DFT results

- hexagonal Sc4NiAu3Pb4 (P63mc, no. 186): DFT-r2SCAN E_form -0.53 eV atom⁻¹
- tetragonal ordered In0.5Al0.5Bi (I-42d, no. 122), (102) face: DFT-r2SCAN r2SCAN molecular adsorption energy of NH3 -1.28 eV